| Crystal | Symmetry | System | Theory | Remark | Result |
|---|---|---|---|---|---|
| orthorhombic Ti$_{3}$B$_{4}$ | Immm, no. 71 | - | RPBE + Boltzmann transport | the same calculation in r2SCAN missed its lab check | phonon-limited electron mean free path at 295 K along the a axis, calculated as ρλ divided by the phonon-limited resistivity 9.88 nm; λ$_{b}$ at 295 K, electron mean free path from (ρλ)_b/ρ$_{ph}$,b 10.9 nm; c-axis electron mean free path at 295 K, ρλ/ρ$_{ph}$ 10.7 nm; a-axis electron mean free path at 295 K (current-weighted average) 11.2 nm; electron mean free path along [010], weighted by contribution to the current, at 295 K 11.9 nm; current-weighted electron MFP along c at 295 K 11.5 nm |
| Ta | Im-3m | - | PBEsol + Boltzmann transport | the mean free path is too short for Boltzmann transport to be reliable | carrier mean free path of the electrons at 295 K, as the ρλ product over the electron-phonon resistivity 3.40 nm; current-weighted average mean free path of electrons at 295 K 3.79 nm |
| ScRu2 | P63/mmc | - | r2SCAN + Boltzmann transport | this method missed its lab check; the mean free path is too short for Boltzmann transport to be reliable | phonon-limited electron mean free path at 295 K along the a axis, calculated as ρλ divided by the phonon-limited resistivity 1.83 nm; c-axis electron mean free path at 295 K, ρλ/ρ$_{ph}$ 1.47 nm; a-axis electron mean free path at 295 K (current-weighted average) 2.26 nm; current-weighted electron MFP along c at 295 K 1.68 nm |
| cubic LiCu$_{2}$Ge | Fm-3m, no. 225 | - | RPBE + Boltzmann transport | the same calculation in r2SCAN missed its lab check | carrier mean free path of the electrons at 295 K, as the ρλ product over the electron-phonon resistivity 11.7 nm; current-weighted average mean free path of electrons at 295 K 12.8 nm |
| Ta2N | P-3m1 | - | PBEsol + Boltzmann transport | the same calculation in r2SCAN missed its lab check | phonon-limited electron mean free path at 295 K along the a axis, calculated as ρλ divided by the phonon-limited resistivity 6.75 nm; c-axis electron mean free path at 295 K, ρλ/ρ$_{ph}$ 7.66 nm; a-axis electron mean free path at 295 K (current-weighted average) 7.19 nm; current-weighted electron MFP along c at 295 K 7.94 nm |
| beta-molybdenum monoboride | Cmcm, no. 63 | - | RPBE + Boltzmann transport | the same calculation in r2SCAN missed its lab check | phonon-limited electron mean free path at 295 K along the a axis, calculated as ρλ divided by the phonon-limited resistivity 5.18 nm; λ$_{b}$ at 295 K, electron mean free path from (ρλ)_b/ρ$_{ph}$,b 5.76 nm; c-axis electron mean free path at 295 K, ρλ/ρ$_{ph}$ 4.92 nm; a-axis electron mean free path at 295 K (current-weighted average) 5.60 nm; electron mean free path along [010], weighted by contribution to the current, at 295 K 6.41 nm; current-weighted electron MFP along c at 295 K 5.83 nm |
| Hf2PbC | P63/mmc | - | r2SCAN + SOC + Boltzmann transport | the same calculation in r2SCAN missed its lab check | phonon-limited electron mean free path at 295 K along the a axis, calculated as ρλ divided by the phonon-limited resistivity 7.38 nm; c-axis electron mean free path at 295 K, ρλ/ρ$_{ph}$ 5.86 nm; a-axis electron mean free path at 295 K (current-weighted average) 7.85 nm; current-weighted electron MFP along c at 295 K 6.48 nm |
| cubic YSn$_{3}$ | - | - | PBEsol + Boltzmann transport | the same calculation in r2SCAN missed its lab check; the phonons aren't converged; the mean free path is too short for Boltzmann transport to be reliable | carrier mean free path of the electrons at 295 K, as the ρλ product over the electron-phonon resistivity 4.25 nm; current-weighted average mean free path of electrons at 295 K 4.67 nm |
| Ti5Si3 | P63/mcm | - | PBEsol + Boltzmann transport | the same calculation in r2SCAN missed its lab check | phonon-limited electron mean free path at 295 K along the a axis, calculated as ρλ divided by the phonon-limited resistivity 4.43 nm; c-axis electron mean free path at 295 K, ρλ/ρ$_{ph}$ 5.52 nm; a-axis electron mean free path at 295 K (current-weighted average) 4.66 nm; current-weighted electron MFP along c at 295 K 5.81 nm |
| hcp Pb | P63/mmc | - | RPBE + Boltzmann transport | the phonons aren't converged; the lattice has imaginary phonons at 295 K in one or more functionals; the mean free path is too short for Boltzmann transport to be reliable | phonon-limited electron mean free path at 295 K along the a axis, calculated as ρλ divided by the phonon-limited resistivity 3.74 nm; c-axis electron mean free path at 295 K, ρλ/ρ$_{ph}$ 3.82 nm; a-axis electron mean free path at 295 K (current-weighted average) 4.17 nm; current-weighted electron MFP along c at 295 K 4.67 nm |
| tetragonal HfCo$_{2}$Si$_{2}$ | I4/mmm, no. 139 | - | PBEsol + Boltzmann transport | the same calculation in r2SCAN missed its lab check | phonon-limited electron mean free path at 295 K along the a axis, calculated as ρλ divided by the phonon-limited resistivity 8.75 nm; c-axis electron mean free path at 295 K, ρλ/ρ$_{ph}$ 10.7 nm; a-axis electron mean free path at 295 K (current-weighted average) 10.2 nm; current-weighted electron MFP along c at 295 K 11.2 nm |
| cubic Li$_{2}$AgSn | F-43m, no. 216 | - | PBEsol + Boltzmann transport | the same calculation in r2SCAN missed its lab check | carrier mean free path of the electrons at 295 K, as the ρλ product over the electron-phonon resistivity 14.2 nm; current-weighted average mean free path of electrons at 295 K 14.9 nm |
| ZrNi2Al5 | I4/mmm | - | PBEsol + Boltzmann transport | the same calculation in r2SCAN missed its lab check | phonon-limited electron mean free path at 295 K along the a axis, calculated as ρλ divided by the phonon-limited resistivity 12.1 nm; c-axis electron mean free path at 295 K, ρλ/ρ$_{ph}$ 13.4 nm; a-axis electron mean free path at 295 K (current-weighted average) 14.0 nm; current-weighted electron MFP along c at 295 K 14.4 nm |
| orthorhombic Cu$_{3}$Al | Pmmn, no. 59 | axes labelled so that a is shorter than b | r2SCAN + Boltzmann transport | this method missed its lab check | phonon-limited electron mean free path at 295 K along the a axis, calculated as ρλ divided by the phonon-limited resistivity 19.6 nm; λ$_{b}$ at 295 K, electron mean free path from (ρλ)_b/ρ$_{ph}$,b 16.5 nm; c-axis electron mean free path at 295 K, ρλ/ρ$_{ph}$ 15.4 nm; a-axis electron mean free path at 295 K (current-weighted average) 21.1 nm; electron mean free path along [010], weighted by contribution to the current, at 295 K 19.1 nm; current-weighted electron MFP along c at 295 K 17.7 nm |
| L12 PtCu$_{3}$ | - | - | RPBE + Boltzmann transport | the same calculation in r2SCAN missed its lab check | carrier mean free path of the electrons at 295 K, as the ρλ product over the electron-phonon resistivity 25.7 nm; current-weighted average mean free path of electrons at 295 K 28.5 nm |
| tetragonal V$_{3}$B$_{2}$ | P4/mbm, no. 127 | - | r2SCAN + Boltzmann transport | this method missed its lab check | phonon-limited electron mean free path at 295 K along the a axis, calculated as ρλ divided by the phonon-limited resistivity 14.2 nm; c-axis electron mean free path at 295 K, ρλ/ρ$_{ph}$ 14.7 nm; a-axis electron mean free path at 295 K (current-weighted average) 15.8 nm; current-weighted electron MFP along c at 295 K 15.9 nm |
| B19 MoRh | Pmma | - | RPBE + Boltzmann transport | the same calculation in r2SCAN missed its lab check; the phonons aren't converged; the lattice has imaginary phonons at 295 K in one or more functionals | phonon-limited electron mean free path at 295 K along the a axis, calculated as ρλ divided by the phonon-limited resistivity 4.67 nm; λ$_{b}$ at 295 K, electron mean free path from (ρλ)_b/ρ$_{ph}$,b 4.56 nm; c-axis electron mean free path at 295 K, ρλ/ρ$_{ph}$ 5.73 nm; a-axis electron mean free path at 295 K (current-weighted average) 5.75 nm; electron mean free path along [010], weighted by contribution to the current, at 295 K 5.40 nm; current-weighted electron MFP along c at 295 K 6.30 nm |
| rhombohedral Al$_{5}$Mo | R-3c, no. 167 | - | r2SCAN + SOC + Boltzmann transport | the same calculation in r2SCAN missed its lab check | phonon-limited electron mean free path at 295 K along the a axis, calculated as ρλ divided by the phonon-limited resistivity 11.1 nm; c-axis electron mean free path at 295 K, ρλ/ρ$_{ph}$ 9.84 nm; a-axis electron mean free path at 295 K (current-weighted average) 12.0 nm; current-weighted electron MFP along c at 295 K 11.5 nm |
| Y2Rh3Ge | R-3m | - | RPBE + Boltzmann transport | the same calculation in r2SCAN missed its lab check | phonon-limited electron mean free path at 295 K along the a axis, calculated as ρλ divided by the phonon-limited resistivity 4.67 nm; c-axis electron mean free path at 295 K, ρλ/ρ$_{ph}$ 4.63 nm; a-axis electron mean free path at 295 K (current-weighted average) 5.56 nm; current-weighted electron MFP along c at 295 K 5.00 nm |
| L11 PtCu | - | - | PBEsol + Boltzmann transport | the same calculation in r2SCAN missed its lab check | phonon-limited electron mean free path at 295 K along the a axis, calculated as ρλ divided by the phonon-limited resistivity 24.3 nm; c-axis electron mean free path at 295 K, ρλ/ρ$_{ph}$ 32.1 nm; a-axis electron mean free path at 295 K (current-weighted average) 26.3 nm; current-weighted electron MFP along c at 295 K 32.7 nm |
| cubic Laves phase TiCr$_{2}$ | - | - | RPBE + Boltzmann transport | the same calculation in r2SCAN missed its lab check | carrier mean free path of the electrons at 295 K, as the ρλ product over the electron-phonon resistivity 8.28 nm; current-weighted average mean free path of electrons at 295 K 9.72 nm |
| rock-salt tin monophosphide | - | - | r2SCAN + Boltzmann transport | this method missed its lab check | carrier mean free path of the electrons at 295 K, as the ρλ product over the electron-phonon resistivity 10.1 nm; current-weighted average mean free path of electrons at 295 K 10.6 nm |
| Re3N | P-6m2 | - | RPBE + Boltzmann transport | the same calculation in r2SCAN missed its lab check | phonon-limited electron mean free path at 295 K along the a axis, calculated as ρλ divided by the phonon-limited resistivity 5.82 nm; c-axis electron mean free path at 295 K, ρλ/ρ$_{ph}$ 5.49 nm; a-axis electron mean free path at 295 K (current-weighted average) 6.34 nm; current-weighted electron MFP along c at 295 K 5.71 nm |
| hexagonal LuRh$_{3}$B$_{2}$ | P6/mmm, no. 191 | - | RPBE + Boltzmann transport | the same calculation in r2SCAN missed its lab check; the mean free path is too short for Boltzmann transport to be reliable | phonon-limited electron mean free path at 295 K along the a axis, calculated as ρλ divided by the phonon-limited resistivity 3.53 nm; c-axis electron mean free path at 295 K, ρλ/ρ$_{ph}$ 3.51 nm; a-axis electron mean free path at 295 K (current-weighted average) 4.48 nm; current-weighted electron MFP along c at 295 K 4.52 nm |
| tetragonal CaNiN (calcium nickel nitride) | P4$_{2}$/mmc, no. 131 | - | RPBE + Boltzmann transport | the same calculation in r2SCAN missed its lab check | phonon-limited electron mean free path at 295 K along the a axis, calculated as ρλ divided by the phonon-limited resistivity 32.8 nm; c-axis electron mean free path at 295 K, ρλ/ρ$_{ph}$ 29.3 nm; a-axis electron mean free path at 295 K (current-weighted average) 33.9 nm; current-weighted electron MFP along c at 295 K 31.9 nm |
| tetragonal Zr$_{2}$Si (dizirconium silicide) | I4/mcm, no. 140 | - | r2SCAN + SOC + Boltzmann transport | the same calculation in r2SCAN missed its lab check | phonon-limited electron mean free path at 295 K along the a axis, calculated as ρλ divided by the phonon-limited resistivity 9.23 nm; c-axis electron mean free path at 295 K, ρλ/ρ$_{ph}$ 9.80 nm; a-axis electron mean free path at 295 K (current-weighted average) 9.85 nm; current-weighted electron MFP along c at 295 K 10.9 nm |
| tetragonal LuOs$_{2}$Si$_{2}$ | I4/mmm, no. 139 | - | r2SCAN + Boltzmann transport | this method missed its lab check | phonon-limited electron mean free path at 295 K along the a axis, calculated as ρλ divided by the phonon-limited resistivity 6.23 nm; c-axis electron mean free path at 295 K, ρλ/ρ$_{ph}$ 5.56 nm; a-axis electron mean free path at 295 K (current-weighted average) 6.84 nm; current-weighted electron MFP along c at 295 K 5.92 nm |
| α-titanium | - | - | PBEsol + Boltzmann transport | the lattice has imaginary phonons at 295 K in one or more functionals; the mean free path is too short for Boltzmann transport to be reliable | phonon-limited electron mean free path at 295 K along the a axis, calculated as ρλ divided by the phonon-limited resistivity 2.48 nm; c-axis electron mean free path at 295 K, ρλ/ρ$_{ph}$ 2.05 nm; a-axis electron mean free path at 295 K (current-weighted average) 2.79 nm; current-weighted electron MFP along c at 295 K 2.57 nm |
| cubic YMgCu$_{4}$ | F-43m, no. 216 | - | PBEsol + Boltzmann transport | the same calculation in r2SCAN missed its lab check | carrier mean free path of the electrons at 295 K, as the ρλ product over the electron-phonon resistivity 9.63 nm; current-weighted average mean free path of electrons at 295 K 10.4 nm |
| AuCu3-type YIn$_{3}$ | Pm-3m, no. 221 | - | r2SCAN + Boltzmann transport | this method missed its lab check | carrier mean free path of the electrons at 295 K, as the ρλ product over the electron-phonon resistivity 8.42 nm; current-weighted average mean free path of electrons at 295 K 9.40 nm |
| NiAs-type CuSn | - | - | PBEsol + Boltzmann transport | the same calculation in r2SCAN missed its lab check | phonon-limited electron mean free path at 295 K along the a axis, calculated as ρλ divided by the phonon-limited resistivity 17.3 nm; c-axis electron mean free path at 295 K, ρλ/ρ$_{ph}$ 15.3 nm; a-axis electron mean free path at 295 K (current-weighted average) 17.8 nm; current-weighted electron MFP along c at 295 K 16.8 nm |
| CsCl-type ScAg | - | - | r2SCAN + Boltzmann transport | this method missed its lab check | carrier mean free path of the electrons at 295 K, as the ρλ product over the electron-phonon resistivity 5.14 nm; current-weighted average mean free path of electrons at 295 K 5.27 nm |